(111) surface of copper, initially bare, with 4.6 hydrogen atoms added per square nanometer, recoil ejection of CuH from the surface, CuH kicked as a unit along the outward surface normal, shared ligands included, bound by 9 Cu-Cu, 1 Cu-H and 2 H-Cu bonds, Cu 0.91 Å below the topmost atom, 0.66 nm² supercell, T = 0 K, one 5.276 eV recoil trajectory by r²SCAN molecular dynamics → local moment μ(CuH) (within atomic spheres, t = 13.99 fs) 0.00 μB, local moment μ(CuH) (within atomic spheres, t = 27.17 fs) 0.00 μB, local moment μ(CuH) (within atomic spheres, t = 40.34 fs) 0.00 μB, local moment μ(CuH) (within atomic spheres, t = 57.94 fs) 0.00 μB, local moment μ(CuH) (within atomic spheres, t = 75.54 fs) 0.00 μB, local moment μ(CuH) (within atomic spheres, t = 102.15 fs) 0.00 μB